{"formula": "single Cu adatom on Ru(0001) with Ir in a quarter of its top layer", "xc": "r2SCAN+rVV10", "remark": "the added element's arrangement is assumed", "nearest-neighbor Ru distance at the saddle point of the minimum-barrier hop [Å]": 2.43, "vertical distance above the clean surface's outermost atom at the saddle of the minimum-barrier hop [Å]": 1.94, "q_Bader at the saddle point of the easiest hop [e]": 0.12, "adatom local spin magnetic moment, magnitude, by Hirshfeld analysis at the saddle of the minimum-barrier hop [μB]": 0.00}